Calculated properties

At the r2SCAN level, BaIr2Zn2B (space group P4/mmm) shows a B$_0$ of 105 GPa.
At the PBE level, Nb$_2$CO (space group #166) shows a B$_0$ of 234 GPa.
At the r2SCAN level, Th$_2$CN (space group #141) shows a B$_0$ of 166 GPa.
At the r2SCAN level, LuNi2 Laves phase (space group Fd-3m) shows a B$_0$ of 144 GPa.